First-principles data

r²SCAN+rVV10 run on SrHgGa2Cl8 in R-3, #148 finished: mean electron effective mass = 0.96 electron masses
r2SCAN run on KBeUS4 in P2_1/m, #11 finished: mean electron effective mass = 2.20 electron masses
r2SCAN run on KBPO4F in Cc finished: mean electron effective mass = 0.57 electron masses
r²SCAN+rVV10 run on Rb2HfI4Br2 in I4/mmm, #139 finished: mean electron effective mass = 1.10 electron masses
r²SCAN+rVV10 run on BaSrMnS3 in Pnma, #62 finished: mean electron effective mass = 0.65 electron masses
r²SCAN+rVV10 run on KAgYCl5 in C2/c, #15 finished: mean electron effective mass = 0.73 electron masses
r²SCAN+rVV10 run on MgHg3Te4 in Pmn2_1, #31 finished: mean electron effective mass = 0.06 electron masses
r2SCAN run on Rb3LiSi4 in Pnma, #62 finished: mean electron effective mass = 0.54 electron masses
r²SCAN+rVV10 run on C14H11CrNO2 in P-1, #2 finished: mean electron effective mass = 11.00 electron masses
r²SCAN+rVV10 run on SbPSe3 in Pnma, #62 finished: mean electron effective mass = 0.17 electron masses
r²SCAN+rVV10 run on TlIO2Cl2 in Cmcm finished: mean electron effective mass = 0.38 electron masses
r2SCAN run on NaPrO2 in I4_1/amd, #141 finished: mean electron effective mass = 0.42 electron masses